Simulation summary

r2SCAN+rVV10 predicts that Sr2ScBi2 in Ibam has a ΔEf of -0.9 eV atom⁻¹.
r2SCAN+rVV10 gives the thallium sulfide Tl3S5 in P-1, no. 2 a ΔEf of -0.2 eV atom⁻¹.